First-principles data

[RPBE//r2SCAN+rVV10] N/Mo(211) with 12.4 N atoms nm⁻² adsorbed on the originally clean surface, reaction NH3(g) → N(surface) + 3/2 H2(g), 0.97 nm² supercell (remark: r2SCAN+rVV10 missed its lab check; a rebuilt layer, which a real surface needn't reach; r2SCAN+rVV10's magnetism here may be an artefact): mean reaction energy (from zero up to this coverage) = -0.21 eV
[r2SCAN+rVV10] HfO2(-111) (monoclinic, hydroxylated, 2.3 terminal OH + 2.3 bridging OH + 2.3 H2O per nm²), Cl atom (bonded to Hf; one of 2 alike) of intact adsorbed HfCl4, surface coverage 0.76 nm⁻² (remark: a bond of the surface opens): bond length Cl-Hf = 2.37 Å, height above the adsorbate-free surface's top heavy atom = 2.9 Å
[rev-vdW-DF2] diffusion of the Ti vacancy along the coincidence interface of C54 TiSi2(001) with two sheets of graphene, matched at 1:4 surface cells, rotated by 0.1°, graphene strained by -2.8% and -3.4%, with a the shortest axis and c the longest (remark: the same calculation in r2SCAN missed its lab check; an idealized interface; may depend on the cell's width): segregation energy from the same defect in bulk TiSi2 (negative if bound) = -2.17 eV
[HSE06 on r2SCAN geometries] amorphous In-Ga-O with In:Ga = 1:2, O atom (bonded to 1 In and 2 Ga; 3.60 Å from the defect) at an O vacancy (charge 0; the missing O was bonded to 2 In and 2 Ga; nearest metals In at 1.8 Å, Ga at 2.1 Å, Ga at 2.1 Å, In at 2.6 Å and Ga at 3.3 Å) (remark: such values missed their lab check; a learned potential made the glass): quadrupole coupling C_Q of ¹⁷O = 5.22 MHz
[DFT (PBEsol)] α-cristobalite SiO2(101) with a single-silanol density of 4.9 nm⁻², band of the O-H stretch of weakly hydrogen-bonded OH bonded to Si (the higher in wavenumber of 2 such; one mode per cell) at the reacting site before the step O-Hf(C5H5)2Cl* + H2O → O-Hf(C5H5)2(OH)* + HCl (earlier: HfCp2Cl2 binds at O-H and loses Cl as HCl), 1.6 nm² surface cell (remark: not checked against measurements): infrared intensity (per cell, field normal to the surface) = 5.7 km/mol
[rev-vdW-DF2] reaction Al(Me-amd)Cl* → AlCl* + Me-amd* on Al/Cu-terminated η2-CuAl(001) (axes b < c < a), Me-amd: N,N'-dimethylacetamidinate (remark: this method missed its lab check; the saddle has no imaginary mode on a rigid slab): activation barrier from the adsorbed reactant = 0.98 eV
[r2SCAN+rVV10] a shorted capacitor of polar (Pca21) Hf0.5Zr0.5O2 (001) between Hf(0001) electrodes, 8 cation planes thick, ordered alloy, hcp Hf strained to fit the film, abrupt single-domain model, polarization counted from cubic fluorite, polarized from bottom to top, with one O moved from the film's outermost layer into the electrode at the top interface, one per 79 Å², neutral cell, planes counted from the interface that the polarization points away from (remark: not checked against measurements; the electrode is strained by up to 5.1%): defect-induced band shift relative to the Fermi level in cation plane 1 = -0.02 eV, defect-induced band shift relative to the Fermi level in cation plane 2 = -0.06 eV, defect-induced band shift relative to the Fermi level in cation plane 3 = -0.10 eV, defect-induced band shift relative to the Fermi level in cation plane 4 = -0.13 eV, defect-induced band shift relative to the Fermi level in cation plane 5 = -0.16 eV, defect-induced band shift relative to the Fermi level in cation plane 6 = -0.18 eV
[DFT (r2SCAN)] amorphous Ga-Zn-O with Ga:Zn = 1:2, Ga atom (neighbours O at 1.86, 1.88 and 1.89 Å; H at 1.62 Å; nearest metal Zn at 2.93 Å; 1.62 Å from the defect) at an O vacancy holding two H (charge 0; as two H on metals; the missing O was bonded to 1 Ga and 3 Zn; nearest metals Ga at 1.8 Å, Zn at 2.1 Å, Zn at 2.2 Å, Zn at 3.1 Å and Zn at 3.2 Å) (remark: such values missed their lab check; a learned potential made the glass; includes a lasting rearrangement of the glass): quadrupole coupling C_Q of ⁷¹Ga = 11.7 MHz, field-gradient asymmetry η = 0.47
[rev-vdW-DF2] CH2CHCH2-precovered Ir(211) (1.8 CH2CHCH2 per nm²) with adsorbed CH3O, supercell area of 1.09 nm²: shortest bond from adsorbate O to surface Ir = 2.11 Å, C-H bond length within the adsorbate = 1.10 Å, C-O bond length within the adsorbate = 1.44 Å
[DFT (r2SCAN)] amorphous In-Ga-Zn oxide (In:Ga:Zn = 5:1:6), O atom (bonded to 4 In; 3.17 Å from the defect) at an O vacancy (charge 0; the missing O was bonded to 2 In and 2 Zn; nearest metals In at 1.7 Å, Zn at 1.7 Å, In at 2.4 Å, Zn at 2.7 Å and Zn at 3.1 Å) (remark: not checked against measurements; a learned potential made the glass; with the core hole its sign may differ): initial-state O 1s binding-energy shift (relative to its element's mean in the defect-free film) = -0.07 eV, initial-state O 1s binding-energy shift (relative to the same atom without the defect) = -0.23 eV
[r2SCAN+rVV10] In2O3 in non-crystalline form, reaction In-O + H2 → In-H + H-O of one molecule with one In-O bond, arithmetic mean across 3 typical bonds (remark: this method missed its lab check on reaction energies; a learned potential made the glass; the search is unsure in glasses with a metal; reducing the cations instead may be far more favourable): reaction energy (from the free gas and the empty glass, negative if favourable) = 1.10 eV
[r2SCAN molecular dynamics] Si(100)-(2×1) with Cl-saturated dimers (1 Cl on each dimer Si), one impact of a neutral 25 eV Cl atom, straight down the normal, aimed 1.91 Å off the Si atom sitting 1.2 Å below the top and 0.14 Å off the Si atom sitting 2.5 Å below the top, slab at 0 K, depth measured downward from the host's highest atom, negative above (remark: one trajectory, not a mean): distance from the projectile to its nearest atom (at 0.8 fs) = 3.68 Å, distance from the projectile to its nearest atom (at 6.1 fs) = 3.26 Å, distance from the projectile to its nearest atom (at 11.5 fs) = 2.92 Å, distance from the projectile to its nearest atom (at 16.9 fs) = 2.69 Å, distance from the projectile to its nearest atom (at 22.4 fs) = 2.60 Å, distance from the projectile to its nearest atom (at 27.9 fs) = 2.67 Å
[DD-r2SCAN] aluminum nitride, Be_Al–Va_N center, total spin moment of 0 μB in the 0 charge state and 1 μB in the -1 charge state (remark: such values missed their lab check): emission width at 0 K (hole capture at charge -1) = 0.55 eV
[r2SCAN+rVV10] La2Si2O7 in non-crystalline form, reaction La-O + NH3 → La-NH2 + H-O of one molecule with one La-O bond, in the transition state of attack at La bonded to 7 O, leaving O bonded to 3 La at 109° and 110° to the reacting bond, a single 2.36 Å bond selected for low TS energy (remark: a learned potential made the glass; other bonds change too; the attacked bond doesn't fully break): imaginary wavenumber with the rest of the glass held still = 860 cm-1, distance from the attacked La to the leaving O = 2.73 Å, distance from the attacked La to the molecule's N = 2.45 Å, distance from the molecule's N to the transferred H = 1.30 Å, distance from the leaving O to the transferred H = 1.21 Å
[RPBE//rev-vdW-DF2] Hf(N(CH3)2)Cp* → Hf(N(CH3)2)* + Cp* on Hf/N-terminated HfN(100) (* = adsorbed) (remark: this method puts whole depositions too far uphill): reaction energy (each species adsorbed separately) = 1.52 eV
[DD-r2SCAN] beta-silicon nitride, Ge_Si–P_Si center, net magnetization 0 μB (q = -1), 1 μB (q = -2), metastable geometry for q = -2 (remark: it has rearranged away from the named sites; one charge is never the lowest (negative U); such barriers missed their lab check, and real ones can be far lower): classical capture barrier from the configuration-coordinate curves (electron capture at charge -1) = 0.04 eV, Marcus capture barrier (electron capture at charge -1) = 0.05 eV
[r2SCAN+rVV10] Al3O3N in non-crystalline form, reaction Al-O + H2 → Al-H + H-O of one molecule with one Al-O bond, at one 1.79 Å bond picked as typical, with the attacked Al bonded to 2 O and 2 N, and the leaving O to 3 Al at angles of 119° and 139° to the bond, in the product (remark: a learned potential made the glass; other bonds change too; the attacked bond doesn't fully break): Bader charge of the attacked Al = 2.43 e, Bader charge of the leaving O = -1.55 e, Bader charge of the molecule's attacking H = -0.80 e, Bader charge of the transferred H = 0.64 e
[LC-ωPBE-D3(BJ)/SMD//B3LYP-D4] the aqueous cleavage of the Si-N bond of SiF3-N(SiH3)2 (a cluster model of silicon nitride) by NH2O⁻, 3 further explicit waters, etchant at 1 mol/L, associative path (remark: this method missed its lab check; ωB97M-V's Si-N barriers are far below those from measured etch rates): Gibbs energy barrier at 25 °C (largest rise from the reactants or any minimum reached first) = 46.3 kJ/mol, log10 of the Eyring rate per bond in s⁻¹ (25 °C, 1 mol/L of etchant) = 4.7
[DFT (r2SCAN)] Cr-doped Σ13 (31-40)[0001] symmetric tilt grain boundary in hcp Ru, Γ = 1/0.83 atoms/nm² (remark: not checked against measurements; the host has moments that may be an artifact): free-surface segregation energy from a substitutional site in bulk Ru (negative if bound) (solute at its most stable site on either fracture surface) = -0.65 eV
[LAK on r2SCAN geometries] In-Ga-Zn oxide (amorphous, 2:1:1 metal atomic ratio), O atom (bonded to 1 In, 1 Ga and 2 Zn; 3.04 Å from the defect) at an O vacancy (charge 0; the missing O was bonded to 3 In and 1 Zn; nearest metals In at 1.8 Å, Zn at 2.1 Å, In at 2.3 Å, In at 2.3 Å and Ga at 3.3 Å) (remark: such values missed their lab check; a learned potential made the glass): quadrupole coupling C_Q of ¹⁷O = 4.29 MHz
[DD-r2SCAN + one-dimensional multiphonon theory with HSE06 coupling] zinc-blende GaAs (space group F-43m), Ga on As's site, net spin 3 μB at charge +1 and 2 μB at charge 0 (remark: the spin is unsure; such values missed their lab check badly, and real capture can be far faster): direct multiphonon capture cross-section at 300 K (hole capture at charge 0) = 1.4e-14 cm²
[transition-state theory with Eckart tunneling on ωB97M-V//ωB97X-D3(BJ)] homogeneous gas-phase protolytic reaction between Zr(CH3O)2Cl2 and CH3OH producing Zr(CH3O)3Cl and HCl (remark: this method missed its lab check on rates): log10 of the reaction probability per collision (100 °C, high-pressure limit) = -6.9, log10 of the reaction probability per collision (200 °C, high-pressure limit) = -6.6, log10 of the reaction probability per collision (300 °C, high-pressure limit) = -6.4, log10 of the reaction probability per collision (400 °C, high-pressure limit) = -6.2
[B3LYP-D4/C-PCM] second transition state in the aqueous cleavage of the Ge-N bond of GeF3-NH2 (a cluster model of the oxidised surface of a nitride of Ge) by F⁻, 3 further explicit waters, etchant at 1 mol/L, associative path; at this point: 2 H transfers: Ge-N distance (bond to the leaving group) = 1.813 Å, magnitude of the imaginary frequency = 725 cm-1
[ωB97M-V/SMD//B3LYP-D4] second transition state in the aqueous cleavage of the Si-O bond of SiF3-OHf(OH)3 (a cluster model of a silicate of Hf) by F⁻, 3 further explicit waters, etchant at 1 mol/L, associative path; at this point: 2 H transfers: Si-O Wiberg bond order (bond to the leaving group) = 0.73, intrinsic atomic orbital charge on the central Si = 2.03 e, intrinsic atomic orbital charge on the leaving O = -0.95 e
[HSE06 (relaxed in HSE06)] F_O defect in a-In-Ga-Zn-O with a cation ratio of In:Ga:Zn = 2:1:3, site of an O atom bonded in the pristine cell to Ga at 1.84 Å, Zn at 2.00 Å, Ga at 2.15 Å, In at 2.18 Å (remark: a learned potential made the glass; not checked against measurements; one site in one model): Fermi level, counted upwards from the conduction band minimum, at which the ion takes two electrons and parts into a neutral O vacancy and a distant ion (charge +1) = 0.50 eV
[ωB97X-D3(BJ)] the gas-phase protolysis WO(OH)3Cl + H2O → WO(OH)4 + HCl: reaction entropy at 298 K and 1 bar = -2.6 J/(mol K), zero-point contribution to the reaction enthalpy = -5.2 kJ/mol
[r2SCAN on HSE06 geometries] 4H-SiC (space group P63mc), B on C's site next to Cl on C's site, 4H polytype, charge +1, spin 1/2, on the hexagonal site of C and the quasi-cubic site of C, about Cs symmetry, nucleus: B with 4 Si at 1.85 to 1.94 Å, part of the defect, 5.39 Å from the atom with the most spin (remark: in a test radical the isotropic part was over 25% off the all-electron value): isotropic ¹¹B hyperfine coupling a = 0.00 MHz, axial ¹¹B hyperfine coupling b (A∥ = a + 2b) = 0.13 MHz
[RPBE + harmonic transition-state theory on rescaled r2SCAN geometries and vibrations] Ti2CN (space group I41/amd), O hopping between interstitial positions, in its stable configuration O displaces N and occupies its site, along [001], where diffusion is fastest, H2O and H2 partial pressures of 1 bar each, dilute limit assumed, compound formation neglected (remark: not checked against measurements; the lowest interstitial has a host atom off its site, which may take a high barrier to reach; in the undisturbed crystal it would dissolve less, bind to vacancies much more strongly and perhaps move faster; reaching this path from the most stable site may cost more): log10 of the permeability in atoms/(m s) (100 °C) = -47.7, log10 of the permeability in atoms/(m s) (400 °C) = -17.5, log10 of the permeability in atoms/(m s) (800 °C) = -3.4
[HSE06 ΔSCF on r2SCAN+rVV10 geometries] ZnO(0001) (wurtzite, hydroxylated, 5.6 bridging OH/nm²), surface Zn atom (bonded to 3 O, and to N of the adsorbate; 1.2 Å below the adsorbate-free surface's top heavy atom) beside the adsorbed product of the step O-H* + SnMe(NMe2)3 → O-SnMe(NMe2)2* + HNMe2, surface coverage 0.92 nm⁻² (remark: its lab check passed, but had no case like this; the slab has an unscreened polarization field; the slab's own field lowers the top's lines by roughly 0.2 eV against the substrate's; the product may have lower forms): core-level Zn 2p3/2 binding-energy shift (relative to the substrate's own line) = 0.13 eV
[LAK on r2SCAN geometries] amorphous Ga2O3, O atom (bonded to 2 Ga; to 3 Ga without the defect; 2.88 Å from the defect) at an O vacancy holding one H (charge -1; as H on metal; the missing O was bonded to 3 Ga; nearest metals Ga at 1.5 Å, Ga at 1.8 Å, Ga at 2.2 Å, Ga at 3.3 Å and Ga at 3.4 Å) (remark: such values missed their lab check; a learned potential made the glass; metals trap two of the electrons): quadrupole coupling C_Q of ¹⁷O = 5.38 MHz
[LAK on r2SCAN geometries] In-Ga-Zn oxide (amorphous, 5:1:3 metal atomic ratio), In atom (bonded to 6 O; 3.77 Å from the defect) at an O vacancy (charge +2; the missing O was bonded to 2 In and 1 Ga; nearest metals In at 1.4 Å, In at 2.5 Å, Zn at 2.9 Å, Ga at 3.0 Å and Zn at 3.3 Å) (remark: such values missed their lab check, which had only other elements; a learned potential made the glass; includes a lasting rearrangement of the glass): quadrupole coupling C_Q of ¹¹⁵In = -333 MHz
[r2SCAN+rVV10 on rescaled r2SCAN geometries] molybdenum disilicide (space group I4/mmm), V_Si–F complex, 1 Mo and 4 Si around the F atom, energy to form the vacancy counted, F2 gas as the F source, removed Si placed in a pure Si reservoir (remark: not checked against measurements; vacancy energies converge slowly with the cell's size in this crystal): solution energy (without zero-point energy) = 0.54 eV, solution energy (with zero-point energy from r2SCAN) = 0.55 eV